| compound | symmetry | case | theory | remark | result |
|---|---|---|---|---|---|
| hemusite (Cu6SnMoS8) | - | sheared by +1.8% between the [110] and [001] axes | DFT-HSE06 | - | mean nearest-neighbour distance 2.300 angstrom; d_min(Cu–first shell) 2.319 angstrom; d_max from Cu to its first coordination shell 2.331 angstrom |
| Ta2O5 | C2/m | +4.5% shear strain between [001] and [010] | DFT-HSE06 | - | mean nearest-neighbour distance 1.870 angstrom; d_min(Ta–first shell) 1.847 angstrom; d_max from Ta to its first coordination shell 2.072 angstrom |
| CsLaSn2O6 | P4/mmm | uniaxially strained by -1.5% along [001], zero transverse strain | DFT-r2SCAN | - | mean nearest-neighbour distance 2.203 angstrom; d_min(Sn–first shell) 2.020 angstrom; d_max from Sn to its first coordination shell 2.084 angstrom |
| Y5Si2O12 | C2/m | lattice parameters set to Y5Ge2O12 values | DFT-r2SCAN | - | mean nearest-neighbour distance 2.036 angstrom; average of the 6 shortest interatomic distances from the Si site 1.835 angstrom |
| NpBr3 | P63/m | +2.4% equibiaxial strain in (0001), other strain components zero | DFT-PBEsol | - | mean nearest-neighbour distance 3.013 angstrom; d_min(Br–first shell) 3.013 angstrom; d_max from Br to its first coordination shell 3.610 angstrom |
| hexagonal GaP | - | sheared by +4.5% between the [1-100] and [0001] axes | DFT-HSE06 | - | mean nearest-neighbour distance 2.352 angstrom; d_min(Ga–first shell) 2.349 angstrom; d_max from Ga to its first coordination shell 2.376 angstrom |
| VRh | Cmmm | -3% equibiaxial strain in (001), other strain components zero | DFT-r2SCAN | - | mean nearest-neighbour distance 2.429 angstrom; d_min(Rh–first shell) 2.575 angstrom; d_max from Rh to its first coordination shell 2.817 angstrom |
| Ti5FeZn4 | P4/mmm | lattice parameters set to Zr5FeZn4 values | DFT-PBEsol | - | mean nearest-neighbour distance 2.809 angstrom; mean first-shell distance ⟨R⟩ for the Ti site 2.917 angstrom |
| MgCd3Zn2S6 | P3m1 | -3% equibiaxial strain in (11-20), other strain components zero | DFT-HSE06 | - | mean nearest-neighbour distance 2.392 angstrom; d_min(Cd–first shell) 2.468 angstrom; d_max from Cd to its first coordination shell 2.492 angstrom |
| GaSiO3 | P-31m | sheared by +0.75% between the [1-100] and [0001] axes | DFT-HSE06 | - | mean nearest-neighbour distance 1.800 angstrom; d_min(Si–first shell) 1.772 angstrom; d_max from Si to its first coordination shell 1.774 angstrom |
| GdAlH6 | R-3m | lattice parameters set to PrAlH6 values | DFT-PBEsol | - | mean nearest-neighbour distance 1.809 angstrom; average of the 12 shortest interatomic distances from the Gd site 2.317 angstrom |
| Ni7Ag | Fm-3m | on the lattice of Cu7Ag | DFT-r2SCAN | - | mean nearest-neighbour distance 2.587 angstrom; average of the 12 shortest interatomic distances from the Ni site 2.587 angstrom |
| InGa2 | I4/mmm | lattice parameters set to InSn2 values | DFT-PBEsol | - | mean nearest-neighbour distance 3.097 angstrom; average of the 12 shortest interatomic distances from the Ga site 3.286 angstrom |
| CrB-type VB | - | uniaxially strained by -2.25% along [100], zero transverse strain | DFT-r2SCAN | - | mean nearest-neighbour distance 1.996 angstrom; d_min(B–first shell) 1.786 angstrom; d_max from B to its first coordination shell 1.786 angstrom |
| CIN | P4/nmm | lattice parameters set to CBrN values | HSE06+D3 | - | mean nearest-neighbour distance 1.436 angstrom; mean first-shell distance ⟨R⟩ for the I site 1.995 angstrom |
| SnF4 | I-43m | - | HSE06+D3 | doubtful: two programs disagree under rev-vdW-DF2 | mean nearest-neighbour distance 1.905 angstrom; cell parameter a 5.190 angstrom; average of the 4 shortest interatomic distances from the Sn site 1.905 angstrom |
| Ga2BP2As | I-4m2 | lattice parameters set to Al2BP2As values | DFT-r2SCAN | - | mean nearest-neighbour distance 2.236 angstrom; average of the 4 shortest interatomic distances from the Ga site 2.359 angstrom |
| Fe3Au8 | C2/m | lattice parameters set to Fe3Pd8 values | DFT-r2SCAN | - | mean nearest-neighbour distance 2.672 angstrom; average of the 12 shortest interatomic distances from the Au site 2.730 angstrom |
| Sc2Ni4AlSi3 | P-4m2 | sheared by +2.25% between the [110] and [001] axes | DFT-r2SCAN | - | mean nearest-neighbour distance 2.373 angstrom; d_min(Si–first shell) 2.200 angstrom; d_max from Si to its first coordination shell 2.336 angstrom |
| Mo6C5 | C2/m | lattice parameters set to Nb6C5 values | DFT-PBEsol | - | mean nearest-neighbour distance 2.055 angstrom; average of the 5 shortest interatomic distances from the Mo site 2.186 angstrom |
| V3Ag2 | I4/mmm | lattice parameters set to Ti3Ag2 values | DFT-r2SCAN | - | mean nearest-neighbour distance 2.726 angstrom; average of the 8 shortest interatomic distances from the V site 2.682 angstrom |
| HfRhPb | Pnma | uniaxially strained by +1.5% along [100], zero transverse strain | DFT-r2SCAN | - | mean nearest-neighbour distance 2.749 angstrom; d_min(Hf–first shell) 2.722 angstrom; d_max from Hf to its first coordination shell 3.588 angstrom |
| r-BN | R3m | sheared by +4.5% between the [1-100] and [11-20] axes | r2SCAN+rVV10 | - | mean nearest-neighbour distance 1.427 angstrom; d_min(B–first shell) 1.427 angstrom; d_max from B to its first coordination shell 1.461 angstrom |
| SrPbZrVO6 | F-43m | lattice parameters set to SrCaZrVO6 values | DFT-r2SCAN | - | mean nearest-neighbour distance 2.103 angstrom; average of the 12 shortest interatomic distances from the Pb site 2.809 angstrom |
| Ru2CoNiSi4 | Cmmm | +1.5% equibiaxial strain in (010), other strain components zero | DFT-r2SCAN | - | mean nearest-neighbour distance 2.478 angstrom; d_min(Ni–first shell) 2.489 angstrom; d_max from Ni to its first coordination shell 2.496 angstrom |
| Ge3Si2C | P3m1 | +2% equibiaxial strain in (10-10), other strain components zero | DFT-r2SCAN | - | mean nearest-neighbour distance 2.208 angstrom; d_min(Ge–first shell) 2.045 angstrom; d_max from Ge to its first coordination shell 2.517 angstrom |
| V2Ag5 | I4/mmm | lattice parameters set to Ti2Ag5 values | DFT-PBEsol | - | mean nearest-neighbour distance 2.757 angstrom; average of the 12 shortest interatomic distances from the V site 2.754 angstrom |
| Nb4Mn3Fe | Pmmm | +1.6% equibiaxial strain in (010), other strain components zero | DFT-PBEsol | - | mean nearest-neighbour distance 2.636 angstrom; d_min(Mn–first shell) 2.636 angstrom; d_max from Mn to its first coordination shell 2.667 angstrom |
| NbWS5 | P21/m | lattice parameters set to NbWSe5 values | r2SCAN+rVV10 | - | mean nearest-neighbour distance 2.340 angstrom; mean first-shell distance ⟨R⟩ for the S site 2.473 angstrom |
| Mo3Fe | Pm-3n | lattice parameters set to V3Fe values | DFT-r2SCAN | - | mean nearest-neighbour distance 2.376 angstrom; average of the 14 shortest interatomic distances from the Mo site 2.682 angstrom |
| ordered TiSi0.5Ge0.5 | Pmmm | sheared by +4.5% between the [001] and [100] axes | DFT-r2SCAN | - | mean nearest-neighbour distance 2.622 angstrom; d_min(Si–first shell) 2.622 angstrom; d_max from Si to its first coordination shell 2.940 angstrom |
| SnMoS4 | - | sheet, +0.8% in-plane biaxial strain | DFT-r2SCAN | - | mean nearest-neighbour distance 2.447 angstrom; vertical height h between the lowest and highest atoms 3.152 angstrom; d_min(Sn–first shell) 2.594 angstrom; d_max from Sn to its first coordination shell 2.737 angstrom |